DFT results

crystal; symmetry; system; method; remark; result
Mg3TiRh4; R-3m; -; r²SCAN; -; "phonon contribution to the basal-plane electrical resistivity at 300 K 6.281 μΩ-cm; phonon-limited resistivity along the c axis at 300 K 7.272 μΩ-cm; λe-ph 0.160; mean free path le of conduction electrons at 300 K 17.96 nm"
Sc3Au2Zn; P4/mmm; -; GGA-PBEsol; -; "single-crystal elastic constant C33 123.5 GPa; single-crystal elastic constant C44 59.46 GPa; ν (Hill average) 0.328; longitudinal wave velocity of the polycrystalline aggregate 4.198 km/s; speed of sound (shear waves, polycrystal) 2.124 km/s; elastic Debye temperature θD 267.6 K"
vanadium digermanide; I4/mmm; -; r²SCAN; -; E_f -0.1 eV per atom
LaCoSi3; I4mm; -; HSE06; -; DOS within ~0.2 eV of EF 0.279 states/eV per atom
GaAl3BP5; R3m; -2% biaxial strain in the (0001) plane; GGA-PBEsol; -; "elastic strain energy 9.222 meV atom⁻¹; ⟨σ∥⟩ (tension positive) -4.075 GPa"
Ag2PbSTe2; Cmc21; -; PET-OMat-S (machine-learned potential); -; atomic volume 32 Å^3/atom
Ba2NI; R-3m; -; GGA-PBEsol; -; compression modulus 40 GPa
ordered Cd0.25Hg0.25Zn0.5S; P-42m; +5.4% shear strain between [110] and [001]; HSE06; without LO-TO splitting; highest Γ-point phonon frequency 306 1/cm
BaMgO2; P4/nmm; at 4 GPa; PBEsol+D3(BJ); -; calculated minimum direct band gap 2.935 eV
Rb2AlF6; P-3m1; on the lattice of K2AlF6; SevenNet-l3i5 (machine-learned potential); -; frequency of the lowest Γ-point optical mode (negative values denote imaginary frequencies) 76.49 1/cm
SrScAs; P4/nmm; -; MACE-MPA-0 (machine-learned potential); -; frequency of the lowest Γ-point optical mode (negative values denote imaginary frequencies) 56.96 1/cm
Mo6CoCu; Pm-3; -; GGA-PBEsol; -; atomic volume 14 Å^3/atom